{"compound": "ZrFe4Si2", "space_group": "P42/mnm", "system": "(100) surface, 6.8 Å film", "method": "r2SCAN", "remark": "doubtful", "surface energy [J/m2]": 2.30}
{"compound": "YHOSe", "space_group": "P2₁/m", "system": "(100)-oriented surface, 20.6-Å-thick slab", "method": "r2SCAN", "surface energy [J/m2]": 0.54}
{"compound": "LiPF6", "space_group": "Fm-3m", "system": "(001) surface, 14.6 Å film", "method": "EV93", "electron affinity [eV]": 1.75}
{"compound": "Ca₂MgO₃", "space_group": "P-3m1", "system": "(11-20)-oriented surface, 8.1-Å-thick slab", "method": "rigid-ion Morse (force field)", "surface energy [J/m2]": 1.41}
{"compound": "MgZn₃SSe₃", "space_group": "P3m1", "system": "Liᵢ⁰ center, 32 atoms per supercell, pure elements as reference", "method": "HSE06", "remark": "doubtful: it includes the strain energy of another functional's geometry", "formation energy [eV]": 1.07}
{"compound": "VMoFe₂", "space_group": "P4/mmm", "system": "(110)-oriented surface, 7.7-Å-thick slab", "method": "optB86b-vdW", "remark": "doubtful: it includes the strain energy of another functional's geometry", "surface energy [J/m2]": 3.15}
{"compound": "NaTl₃Br₄", "space_group": "Cmmm", "system": "Te_Br center (next to 2 Na and 4 Tl), 25% Te-doped", "method": "r2SCAN", "lattice constant a [Å]": 9.356, "lattice constant b [Å]": 12.56, "lattice constant c [Å]": 4.663, "mean distance from the doped site to its 6 nearest neighbours [Å]": 3.248, "change in volume per atom [%]": -1.554}
{"compound": "AgAlSTe", "space_group": "I2₁2₁2₁", "method": "HSE06", "calculated widest gap near the Fermi level [eV]": 1.943, "calculated gap between filled and empty levels [eV]": 1.943}
{"compound": "YRhAu₂", "space_group": "I4/mmm", "system": "(100)-oriented surface, 6.0-Å-thick slab", "method": "PET-OMat-S (machine-learned potential)", "surface energy [J/m2]": 1.46}
{"compound": "Pt₆Ni₂Al", "space_group": "C2/m", "system": "(100)-oriented surface, 8.1-Å-thick slab", "method": "N12", "work function [eV]": 4.65}
{"compound": "BiSbSe₂Te", "space_group": "R3m", "system": "Ti_Sb center, 14.3% Ti-doped", "method": "rev-vdW-DF2", "remark": "doubtful: the moment doesn't fit the electron count, so bands are partly filled on this k-mesh", "net spin moment of the cell [μB]": 0.745, "largest spin moment on one atom [μB]": 0.412}
{"compound": "BaSrPdAg₃Ga₄", "space_group": "I2₁2₁2₁", "method": "r2SCAN", "formation energy [eV/atom]": -0.40}